Computed values

* CaHf2Ge2H (space group P-4m2): PBE volume 20.4 Å³/atom
* Cu3TeI (space group P213): r2SCAN+rVV10 volume 23.4 Å³/atom
* orthorhombic sodium strontium bismuth oxide NaSrBi$_2$O$_6$ (space group Pmc2$_1$, no. 26): r2SCAN volume 14.3 Å³/atom
* monoclinic PbBiO(PO$_4$) (space group C2/m, no. 12): r2SCAN volume 14.4 Å³/atom